DFT results

Formula & Symmetry & Case & Theory & Remark & Result \\
\hline
tetragonal Al$_{2}$Rh & #123 & - & RPBE & - & DOS within ~0.2 eV of E$_{F}$ 0.433 states/eV per atom; average Fermi velocity 7.105 10⁵ m/s \\
rhombohedral MgCdSn$_{2}$O$_{6}$ & #146 & - & r²SCAN & - & calculated band gap 2.18 eV \\
trigonal ScInAlN$_{3}$ & #156 & - & GGA-PBEsol & - & enthalpy of formation -1.01 eV per atom \\
cubic MnNi & #221 & in the unit cell of BeNi & GGA-PBEsol & without LO-TO splitting & maximum zone-center phonon frequency (no LO-TO splitting) 336 cm^-1 \\
rhombohedral InBSb$_{2}$ & #160 & - & GGA-PBE & without LO-TO splitting & maximum zone-center phonon frequency (no LO-TO splitting) 496 cm^-1 \\
ScCu2GaO4 & P-3m1 & -1.6% uniaxial strain along [0001] & HSE & - & calculated band gap 2.58 eV \\
monoclinic Mo$_{3}$Mn$_{3}$IrPd & #6 & - & PET-OMat-S (machine-learned potential) & - & bulk modulus K 193 GPa \\
indium monoselenide & - & ultrathin sheet, ε$_{biax}$ = -0.5% in plane & r2SCAN+D4 & - & VBM depth below vacuum 6.26 eV \\